{"compound": "tetragonal beryllium oxide BeO", "space_group": "P4_2/mnm", "system": "(100) facet, 11.5 Å slab", "measured": "bulk BeO (P63mc): band gap = 10.59 eV (ground-state structure, not zinc-blende)", "method": "HSEsol", "calculated electronic band gap [eV]": 7.20}
{"compound": "rhombohedral ordered Hg0.5Zn0.5S", "space_group": "R3m", "method": "Stillinger-Weber (force field)", "cell volume per atom [Å^3/atom]": 22.3}
{"compound": "monoclinic Mo3WS4Se4", "space_group": "Pm", "method": "PBE+D3(BJ)", "cell length a [angstrom]": 5.557, "unit-cell parameter b [angstrom]": 3.213, "c lattice constant [angstrom]": 12.50}
{"compound": "Li2PbGeS4", "space_group": "I-42m", "system": "(100) surface, 9.7 Å film", "method": "r2SCAN", "surface energy σ [J/m^2]": 0.46}
{"compound": "L11 PtCu", "space_group": "R-3m", "system": "(11-20) surface, 8.2 Å film", "method": "PET-OMAD-S (machine-learned potential)", "surface energy σ [J/m^2]": 2.17}
{"compound": "orthorhombic CoFe intermetallic", "space_group": "Cmmm", "system": "neutral Fe_Co defect, Co-rich environment, 32 atoms per supercell", "method": "MACE-MPA-0 (machine-learned potential)", "E_form [eV]": -0.02}
{"compound": "trigonal vanadium tungsten chromium nitride VWCrN3", "space_group": "P3m1", "system": "C_N defect (next to 3 Cr and 3 W), 16.7% C doping", "method": "PBEsol", "electronic density of states near the Fermi level (within about 0.4 eV) [states/eV per atom]": 0.495}
{"compound": "hexagonal TbYGa4 intermetallic", "space_group": "P6/mmm", "system": "neutral Y_Tb defect, 24-atom simulation cell", "method": "PBEsol", "average outward displacement of the defect's nearest neighbors [angstrom]": 0.005, "maximum host-atom displacement [angstrom]": 0.014}